Computed values

Calculations on In2Zn3Pd4 [C2/m] with r2SCAN yield a CIE 1976 lightness of 80, a CIELAB a* of 7, a b* of 13 and a C* of 15.